DFT results

Compound; Theory; Remark; log10 of the rate constant of the forward reaction in s⁻¹ at 200 °C; log10 of the rate constant of the forward reaction in s⁻¹ at 300 °C; log10 of the rate constant of the forward reaction in s⁻¹ at 400 °C
reaction RhO(MeCp)* → Rh(MeCp)* + O* on Rh(100); harmonic transition-state theory on rev-vdW-DF2; "this method missed its lab check on barriers; a bond is so stretched that an adsorbate may be little more than its pieces"; 8.8; 9.5; 9.9